Computed values

| formula | symmetry | method | remark | result |
|---|---|---|---|---|
| SrS$_4$O$_{13}$ | C2/c, #15 | r²SCAN | - | convex hull distance ΔE$_{hull}$ 0.0 meV/atom; cohesive energy E$_c$ 4.40 eV per atom; density ρ 2.89 g/cc |
| CuPt$_2$RhO$_6$ | Cmmm, #65 | r²SCAN+U | - | ρλ along the worst axis 57.5 ×10⁻¹⁶ Ω m²; degree of spin polarization of the current -13 % |
| Sr$_2$Pt$_4$AuSb$_3$ | P-4m2, #115 | r²SCAN | - | antimony 5p occupation number per atom 3.7; centre of gravity of the occupied Sb 5p states with respect to the Fermi energy -3.92 eV |
| Y5Au4Zn | P4/mmm | r²SCAN | metallic, and in good metals electrons carry most of the heat | B/G ratio 2.46; speed of sound (longitudinal) 3.79 km s⁻¹; S-wave velocity V$_S$ 1.95 km s⁻¹; average sound velocity 2.18 km s⁻¹; θ$_{Debye}$ 228 K; minimum phonon thermal conductivity 0.53 W/(m·K) |
| Ca$_7$IrN$_6$ | Ibam, #72 | r²SCAN | - | average Bader charge of Ca 1.40 e; average Bader charge of Ir 0.67 e; average Bader charge of N -1.74 e |
| cubic Laves phase HfFe$_2$ | - | r²SCAN | - | smallest iron–iron separation d$_{min}$ 2.49 angstrom; shortest Hf–Fe bond length 2.91 angstrom |
| Nb$_3$VMn$_8$ | P1, #1 | r²SCAN | - | niobium 4d occupation number per atom 4.5; centre of gravity of the occupied Nb 4d states with respect to the Fermi energy -1.95 eV; vanadium 3d occupation number per atom 3.8; centre of gravity of the occupied V 3d states with respect to the Fermi energy -1.42 eV; manganese 3d occupation number per atom 5.7; centre of gravity of the occupied Mn 3d states with respect to the Fermi energy -2.87 eV |
| Sc$_3$Ni$_4$Sn$_2$ | P-3m1, #164 | r²SCAN | - | elastic constant C$_{11}$ 192 GPa; elastic constant C$_{12}$ 96.7 GPa; elastic constant C$_{13}$ 67.3 GPa; elastic constant C$_{33}$ 215 GPa; elastic constant C$_{44}$ 39.3 GPa; elastic constant C$_{14}$ -14.6 GPa |
| Sr$_2$Pd$_2$In | C2/c, #15 | r²SCAN | - | elastic constant C$_{44}$ 23.4 GPa; elastic constant C$_{55}$ 28.3 GPa; elastic constant C$_{66}$ 24.6 GPa; elastic constant C$_{15}$ -7.8 GPa; elastic constant C$_{25}$ 2.6 GPa; elastic constant C$_{35}$ -5.0 GPa |
| TaNb$_4$Ni$_4$P$_4$ | I4/m, #87 | r²SCAN | - | average interband contribution to Im(ε) in the 800–2500 nm range 42 |
| AgGaSn$_3$ | C2/m, #12 | r²SCAN | - | imaginary part of the interband dielectric function at 3 eV 13; imaginary part of the interband dielectric function at 5 eV 3.6 |
| ZrNbMn2 | I4/mmm | r²SCAN | - | V/N 17.4 Å³/atom |